Computed values

formula; case; theory; remark; result
cyclo[C(CH2CH3)(O)CHCHCHCHCH] adsorbed on Mo(110); -; r2SCAN+rVV10//rev-vdW-DF2; the same calculation in rev-vdW-DF2 missed its lab check; formation energy relative to CH4(g), H2O(g) and H2(g) 5.60 eV
cyclo[CCHCHCHCH] adsorbed on Rh(111) precovered with 3.0 I per nm²; lateral cell area: 1.01 nm²; RPBE//rev-vdW-DF2; the same calculation in rev-vdW-DF2 missed its lab check on clean surfaces; "formation energy w.r.t. CH4(g) + H2(g) 6.95 eV; ΔΔE_ads vs. clean surface (positive = weaker binding) 0.29 eV"
F_O in low-density a-InGaZnO4 (4.75 g/cm³); O site originally coordinated by two Ga (1.83, 1.85 Å) and one Zn (1.90 Å), Fermi level at the CBM, referenced to ½F2 and ½O2; r²SCAN; "a learned potential made the glass; not checked against measurements; one site in one model; in a larger cell the conduction band may take its electrons"; E_f (q = -1) 0.38 eV
CCHCHCHCHC_ads on ruthenium (0001); -; optB88-vdW//rev-vdW-DF2; the same calculation in rev-vdW-DF2 missed its lab check; formation energy w.r.t. CH4(g) + H2(g) 5.12 eV
fluorine substituting for oxygen in amorphous gallium zinc oxide with Ga:Zn = 2:1; O site originally coordinated by two Ga (1.80, 1.84 Å) and one Zn (2.13 Å), Fermi level at the CBM, referenced to ½F2 and ½O2; r²SCAN; "a learned potential made the glass; not checked against measurements; one site in one model"; E_f (q = +1) -0.66 eV
CH3C(O)CHC(CH2)O_ads on nickel (111); -; r2SCAN+rVV10//rev-vdW-DF2; the same calculation in rev-vdW-DF2 missed its lab check; formation energy relative to CH4(g), H2O(g) and H2(g) 4.86 eV
chain-C6 adsorbed on Si-terminated NiSi2(111); chain-C6: a chain of bare carbon atoms; RPBE//rev-vdW-DF2; "the same calculation in rev-vdW-DF2 missed its lab check; the surface itself rearranges"; formation energy w.r.t. CH4(g) + H2(g) 13.84 eV
CCHCHCCCHO_ads on iridium (211); -; optB88-vdW//rev-vdW-DF2; the same calculation in rev-vdW-DF2 missed its lab check; formation energy relative to CH4(g), H2O(g) and H2(g) 6.33 eV
H_O (one H on an O site) in amorphous In-Ga-Zn oxide with In:Ga:Zn = 1:1:2; 4-site average, 2 Ga + 1 Zn coordination, EF = EC, ½O2 and ½H2 references; HSE; "a learned potential made the glass; not checked against measurements"; E_f (q = +1) 3.48 eV
oxygen interstitial (O_i) in amorphous Ga-Zn oxide with Ga:Zn = 1:1; at a site where it rests at charge 0 as a peroxide ion, with O bonded to Zn at 1.99 Å, Ga at 2.01 Å, and O bonded to Ga at 1.89 Å, Fermi level at the conduction band minimum, against ½O2; HISS; "a learned potential made the glass; not checked against measurements, and a related check on crystals missed; one site in one model; includes a lasting rearrangement of the glass"; E_f (q = -2) -2.36 eV
adsorbed SiFI2 on Si-terminated CoSi2(111); -; rev-vdW-DF2; this method missed its lab check; E_form using HF, SiH4, HI and H2 gases as references -3.81 eV
an interstitial O2 molecule in amorphous In-Ga-Zn oxide (In:Ga:Zn = 3:2:1); mean over sites beside voids, Fermi level at the conduction band minimum, against O2 gas; HSE; "a learned potential made the glass; not checked against measurements, and a related check on crystals missed; without dispersion"; "E_f (q = 0) 1.21 eV; E_f (q = -1) 0.62 eV; E_f (q = -2) 0.29 eV"
CH3CH2CH adsorbed on the Si-terminated (112) surface of tetragonal MoSi2; -; optB88-vdW//rev-vdW-DF2; the same calculation in rev-vdW-DF2 missed its lab check; formation energy w.r.t. CH4(g) + H2(g) 1.68 eV
SiCl2SiCl3 adsorbed on the Si-terminated (112) surface of tetragonal WSi2; -; RPBE//rev-vdW-DF2; "the same calculation in rev-vdW-DF2 missed its lab check; some starts fell apart, so it may be short-lived"; formation energy relative to HCl(g), SiH4(g) and H2(g) -3.78 eV
Al(CH3)2 adsorbed on Co(0001); -; rev-vdW-DF2; this method missed its lab check; formation energy referenced to solid Al and gas-phase CH4 and H2 0.09 eV
O vacancy near the interface in Hf0.5Zr0.5O2/SiO2/Si(001); 0.8 Å into the amorphous SiO2 from interface 3, the second interface of SiO2 with Hf0.5Zr0.5O2, at a site bonded to 1 Hf + 1 Si + 1 Zr, Fermi level at the VBM of Si, against O2 molecules; HSE; "one site in one model; the defect moves or rebonds away from this site; not converged with the cell's size; not checked against measurements"; E_f (q = 0) 5.20 eV
an interstitial N2 molecule in amorphous In-Zn oxide (In:Zn = 1:1); at a site beside a void where it rests at charge 0 as an N2 molecule, with N bonded to no metal, and N bonded to Zn at 2.49 Å, Fermi level at the conduction band minimum, against N2 gas; HSE; "a learned potential made the glass; not checked against measurements; without dispersion; one site in one model"; E_f (q = 0) 1.13 eV
oxygen vacancy near the HfO2/Si(001) interface; 5.3 Å into the amorphous HfO2 from interface 1, the upper (001) face of Si against HfO2, at a site bonded to 3 Hf, Fermi level at the VBM of Si, against O2 molecules; HISS; "one site in one model; not checked against measurements"; "E_f (q = +1) 4.80 eV; E_f (q = 0) 6.72 eV"
oxygen interstitial (O_i) in amorphous Ga-Zn oxide with Ga:Zn = 1:5; site that forms a peroxide in charge state 0, with O–Zn bond lengths of 1.99 and 2.02 Å for one O and 2.05 and 2.12 Å for the other, EF at the CBM, referenced to ½O2; HSE; "a learned potential made the glass; not checked against measurements, and a related check on crystals missed; one site in one model"; "E_f (q = 0) 0.64 eV; E_f (q = -2) -1.82 eV"
SiHN(C(CH3)(NCH3))(CH3) adsorbed on Co/Si-terminated CoSi(100); -; rev-vdW-DF2; this method missed its lab check; E_form using CH4, NH3, SiH4 and H2 gases as references 2.14 eV
O vacancy capturing one H in amorphous In-Ga-O (In:Ga = 1:5); mean over sites, Fermi level at the conduction band minimum, against ½O2 and ½H2; DD-PBE0; "a learned potential made the glass; not checked against measurements"; E_f (q = +1) 4.35 eV
atomic Ni adsorbed on Al/Ni-terminated NiAl(110) precovered with 6.4 O per nm²; lateral cell area: 0.94 nm²; optB88-vdW//rev-vdW-DF2; "the same calculation in rev-vdW-DF2 missed its lab check on clean surfaces; the search may have missed a lower arrangement of the layer"; "E_f vs. bulk Ni 0.98 eV; ΔΔE_ads vs. clean surface (positive = weaker binding) 0.07 eV"
chlorine interstitial defect in amorphous In-Ga-Zn oxide of metal composition In:Ga:Zn = 4:2:3; at a site where it rests at charge -1 as a chloride ion, with Cl bonded to Zn at 2.56 Å, In at 2.60 Å, Zn at 2.82 Å, In at 2.98 Å, Fermi level at the conduction band minimum, against ½Cl2; r²SCAN; "a learned potential made the glass; not checked against measurements; one site in one model; includes a lasting rearrangement of the glass"; E_f (q = -1) -0.24 eV
(110)-oriented RhAl with Al(CH3CH(CH2)CH3)2Cp adsorbed on its Al/Rh-terminated surface; -; optB88-vdW//rev-vdW-DF2; "the same calculation in rev-vdW-DF2 missed its lab check; some starts fell apart, so it may be short-lived"; "formation energy relative to gas-phase Al(CH3CH(CH2)CH3)2Cp -2.47 eV; formation energy referenced to solid Al and gas-phase CH4 and H2 8.19 eV"